HSE06 hybrid DFT predicts that Fe on Ge's site in diamond-cubic Ge (Fd-3m) (at the measured lattice, charge -2, spin 2, about D2d symmetry, nucleus: Ge with 1 Fe at 2.40 Å and 3 Ge at 2.44 to 2.45 Å, 2.4 Å from the atom with the most spin, mean of 4 alike) (remark: the isotropic part lacks core polarization) has a ⁷³Ge principal hyperfine coupling constant of smallest magnitude of -1.20 MHz, an intermediate-magnitude principal value of the ⁷³Ge hyperfine tensor of -1.64 MHz and a principal ⁷³Ge HFCC of greatest magnitude of -1.76 MHz.